According to GW (G0W0@r2SCAN), wolframite-type ScTaO4 (space group P2/c) has a calculated lowest direct bandgap of 6.100 eV. According to HSE, CuBaSbSe3(010) (space group P21/m, No. 11) (6.2 Å thin film) has a calculated lowest direct bandgap of 1.423 eV. According to DFT-LDA, MgSiPAs(010) (space group Cc, No. 9) (12.4 Å thin film) has a calculated lowest direct bandgap of 1.012 eV. According to HSE12, the (100) surface of Cs2NbSeCl5 (space group I4mm) (10.9 Å film) has a calculated lowest direct bandgap of 3.088 eV. According to GW (G0W0@r2SCAN), RuCa2H6(111) (space group Fm-3m, No. 225) (8.2 Å thin film) has a calculated lowest direct bandgap of 4.301 eV. At the HSE level, CdBa2B2O6(100) (space group C2/m, No. 12) (12.7 Å thin film) shows a calculated lowest direct bandgap of 4.089 eV. According to HSEsol+SOC, a 2D slab of BiSb2GaSe6 (space group Cm, No. 8) (thickness of 3 layers) has a calculated lowest direct bandgap of 0.952 eV. At the HSE level, TlRbO (space group C2/m, No. 12) shows a calculated lowest direct bandgap of 2.478 eV. According to r2SCAN+D3(BJ), a 2D slab of NbTeI3 (space group P2/c, No. 13) (thickness of 2 layers) has a calculated lowest direct bandgap of 0.813 eV. According to HSE06+D3, a 2D slab of InScS3 (space group P21/m, No. 11) (1 monolayer) has a calculated lowest direct bandgap of 3.148 eV and a hole effective mass m_h* harmonically averaged over directions of 0.450 m₀. According to HISS, Ca2Ge3O8 (space group C2/m) has a calculated lowest direct bandgap of 6.451 eV. According to HSE, AlInPSb(11-20) (space group P3m1, No. 156) (6.3 Å thin film) has a calculated lowest direct bandgap of 1.208 eV. According to vdW-DF2, InHg2Se(010) (space group C2/m, No. 12) (10.2 Å thin film) has a calculated lowest direct bandgap of 0.378 eV. According to HISS, Zr3Sr2O8(110) (space group C2/m, No. 12) (11.2 Å thin film) has a calculated lowest direct bandgap of 6.065 eV. At the HSE level, SrBaLi2Sb2(11-20) (space group P-3m1, No. 164) (7.2 Å thin film) shows a calculated lowest direct bandgap of 1.276 eV. According to HSE, Bi2AgO3F(010) (space group P21/m, No. 11) (7.1 Å thin film) has a calculated lowest direct bandgap of 3.666 eV. At the HSE level, ZnCdS2 (space group Pmc21, No. 26) shows a calculated lowest direct bandgap of 2.596 eV. According to N12-SX, Mg3SSe2 (space group Cc) has a calculated lowest direct bandgap of 4.108 eV. According to HSE, Ga2GeO5(010) (space group Cmcm, No. 63) (9.8 Å thin film) has a calculated lowest direct bandgap of 4.069 eV. At the GGA-PBEsol level, SnCs2Cl2I2(100) (space group I4/mmm, No. 139) (5.5 Å thin film) shows a calculated lowest direct bandgap of 2.602 eV. In the lab, bulk SnCs2Cl2I2 (I4/mmm) shows an optical gap of 2.62 eV (powder, diffuse reflectance). At the HSE level, Ba7Sb4O(010) (space group C2/m, No. 12) (8.5 Å thin film) shows a calculated lowest direct bandgap of 0.961 eV. At the GGA-PBEsol level, the (101) surface of PdTl2Br2Cl4 (space group I4/mmm) (11.3 Å film) shows a calculated lowest direct bandgap of 0.850 eV. At the TASK level, RhAsS(010) (space group Pca21, No. 29) (5.8 Å thin film) shows a calculated lowest direct bandgap of 0.676 eV. At the HSE level, PbCa3H2(110) (space group Cmcm, No. 63) (13.9 Å thin film) shows a calculated lowest direct bandgap of 0.369 eV. According to DFT-LDA, AcOH(10-10) (space group R-3m, No. 166) (4.8 Å thin film) has a calculated lowest direct bandgap of 1.497 eV. At the MS0 level, TaZrAlO6 (space group P42nm, No. 102) shows a calculated lowest direct bandgap of 3.281 eV. According to r²SCAN, Tl4CsI5(001) (space group Immm, No. 71) (12.5 Å thin film) has a calculated lowest direct bandgap of 3.032 eV. At the DFT-LDA level, NiAs-type MgSe(10-10) (space group P63/mmc, No. 194) (10.0 Å thin film) shows a calculated lowest direct bandgap of 1.948 eV. In experiments on bulk MgSe (zinc blende, F-43m), the band gap is 4.05 eV (300 K). According to mBEEF, the (110) surface of CsRb4Br5 (space group I4/mmm) (6.9 Å film) has a calculated lowest direct bandgap of 4.936 eV. At the HISS+SOC level, the (001) surface of KAl2NbO6 (space group C2/c) (5.7 Å film) shows a calculated lowest direct bandgap of 6.323 eV. According to HSE, InBi2O4F(010) (space group C2/m, No. 12) (6.8 Å thin film) has a calculated lowest direct bandgap of 3.487 eV. At the HISS level, CuBSSe(010) (space group Cc, No. 9) (7.2 Å thin film) shows a calculated lowest direct bandgap of 2.785 eV.